DFT results

With r2SCAN+rVV10, we obtain for KNaPt(CN)4·3H2O [Cc, #9] an avg. Bader charge (K) of 0.89 e, an avg. Bader charge (Na) of 0.89 e, an avg. Bader charge (Pt) of 0.65 e, an avg. Bader charge (C) of 0.88 e, an avg. Bader charge (O) of -1.25 e and an avg. Bader charge (N) of -1.47 e.
Calculations on Sr2MgAs2 [Cmc21, #36] with r2SCAN+rVV10 yield an avg. Bader charge (Sr) of 1.41 e, an avg. Bader charge (Mg) of 1.55 e and an avg. Bader charge (As) of -2.18 e.
With r2SCAN+U, we obtain for CsNpI6 [R-3m, #166] an avg. Bader charge (Cs) of 0.87 e, an avg. Bader charge (Np) of 1.93 e and an avg. Bader charge (I) of -0.47 e.
Calculations on Na6PtGe2 [R-3m, #166] with r²SCAN yield an avg. Bader charge (Na) of 0.76 e, an avg. Bader charge (Pt) of -1.53 e and an avg. Bader charge (Ge) of -1.50 e.
With r²SCAN, we obtain for Li2Ba3TaO6 [P-3m1, #164] an avg. Bader charge (Li) of 0.87 e, an avg. Bader charge (Ba) of 1.35 e, an avg. Bader charge (Ta) of 2.94 e and an avg. Bader charge (O) of -1.45 e.
Calculations on CsSrUBr6 [P-31c, #163] with r2SCAN+U yield an avg. Bader charge (Cs) of 0.89 e, an avg. Bader charge (Sr) of 1.60 e, an avg. Bader charge (U) of 2.03 e and an avg. Bader charge (Br) of -0.75 e.
Calculations on CsKCaCl4 [I4mm] with r2SCAN+rVV10 yield an avg. Bader charge (Cs) of 0.87 e, an avg. Bader charge (K) of 0.90 e, an avg. Bader charge (Ca) of 1.57 e and an avg. Bader charge (Cl) of -0.83 e.
Calculations on La5AgZn4 [P4/mmm, #123] with r²SCAN yield an avg. Bader charge (La) of 1.15 e, an avg. Bader charge (Ag) of -1.24 e and an avg. Bader charge (Zn) of -1.13 e.
Calculations on ordered Ba0.5Ca0.5Te [P63/mmc, #194] with r2SCAN+rVV10 yield an avg. Bader charge (Ba) of 1.38 e, an avg. Bader charge (Ca) of 1.49 e and an avg. Bader charge (Te) of -1.43 e.
Calculations on LiNpVO6 [P-1, #2] with r2SCAN+U yield an avg. Bader charge (Li) of 0.92 e, an avg. Bader charge (Np) of 2.92 e, an avg. Bader charge (V) of 2.30 e and an avg. Bader charge (O) of -1.02 e.
With r²SCAN, we obtain for Ba2Ag3ZnAl4 [P-4m2, #115] an avg. Bader charge (Ba) of 1.23 e, an avg. Bader charge (Ag) of -1.42 e, an avg. Bader charge (Zn) of -0.70 e and an avg. Bader charge (Al) of 0.63 e.
With r2SCAN+rVV10, we obtain for C9H14Cl6N2O4 [P21, #4] an avg. Bader charge (C) of 0.62 e, an avg. Bader charge (H) of 0.20 e, an avg. Bader charge (O) of -1.27 e, an avg. Bader charge (N) of -1.14 e and an avg. Bader charge (Cl) of -0.18 e.
Calculations on MnVWO6 [P-1] with r2SCAN+U yield an avg. Bader charge (Mn) of 1.66 e, an avg. Bader charge (V) of 2.18 e, an avg. Bader charge (W) of 3.16 e and an avg. Bader charge (O) of -1.17 e.
With r2SCAN+rVV10, we obtain for AuGe4Te5 [I4/mmm, #139] an avg. Bader charge (Au) of -0.20 e, an avg. Bader charge (Ge) of 0.39 e and an avg. Bader charge (Te) of -0.28 e.
With r2SCAN+rVV10, we obtain for Ag3InCl8 [C2/m] an avg. Bader charge (Ag) of 0.78 e, an avg. Bader charge (In) of 1.73 e and an avg. Bader charge (Cl) of -0.51 e.
Calculations on ZrMnCoSi2 [I-4m2, #119] with r²SCAN yield an avg. Bader charge (Zr) of 1.62 e, an avg. Bader charge (Mn) of 0.35 e, an avg. Bader charge (Co) of -0.38 e and an avg. Bader charge (Si) of -0.79 e.
Calculations on Sr3Mg8Zn3 [Immm, #71] with r²SCAN yield an avg. Bader charge (Sr) of 1.28 e, an avg. Bader charge (Mg) of 0.48 e and an avg. Bader charge (Zn) of -2.56 e.
Calculations on Mn5GeSi2 [Amm2, #38] with r²SCAN yield an avg. Bader charge (Mn) of 0.41 e, an avg. Bader charge (Ge) of -0.72 e and an avg. Bader charge (Si) of -0.67 e.
Calculations on KCd2AtO6 [R3, #146] with r²SCAN yield an avg. Bader charge (K) of 0.85 e, an avg. Bader charge (Cd) of 1.35 e, an avg. Bader charge (At) of 3.26 e and an avg. Bader charge (O) of -1.14 e.
Calculations on TaNi2Ir [Amm2, #38] with r²SCAN yield an avg. Bader charge (Ta) of 1.55 e, an avg. Bader charge (Ni) of -0.26 e and an avg. Bader charge (Ir) of -1.04 e.
Calculations on HfRhGa5 [P4/mmm] with r²SCAN yield an avg. Bader charge (Hf) of 1.39 e, an avg. Bader charge (Rh) of -1.04 e and an avg. Bader charge (Ga) of -0.07 e.
With r²SCAN, we obtain for Ir2SnGe [Pmmn] an avg. Bader charge (Ir) of -0.77 e, an avg. Bader charge (Sn) of 0.92 e and an avg. Bader charge (Ge) of 0.63 e.
With r²SCAN, we obtain for Sr2Mg3Si4 [C2/m, #12] an avg. Bader charge (Sr) of 1.35 e, an avg. Bader charge (Mg) of 1.50 e and an avg. Bader charge (Si) of -1.80 e.
Calculations on CrMn3Pd12 [P4/mmm, #123] with r²SCAN yield an avg. Bader charge (Cr) of 1.03 e, an avg. Bader charge (Mn) of 0.98 e and an avg. Bader charge (Pd) of -0.33 e.